First-principles data

At the DFT (r2SCAN) level, L21 Co2SiTi shows a current spin polarization (I_maj − I_min)/(I_maj + I_min) of 100 %, a minimum plasma frequency over all directions of 2.99 eV, a ħω_p (largest principal component) of 2.99 eV, a resistivity scaling figure of merit ρ0 × λ of 25.0 10⁻¹⁶ Ω m², a ρλ figure of merit along the optimum axis of 25.0 10⁻¹⁶ Ω m² and a resistivity × electron MFP, worst axis of 25.0 10⁻¹⁶ Ω m².